Calculated properties

Task: estimate the r²SCAN result for CaMgPt2Al2 (P-3m1, #164).
Answer: unit-cell parameter a 4.381 angstrom and c lattice constant 6.828 angstrom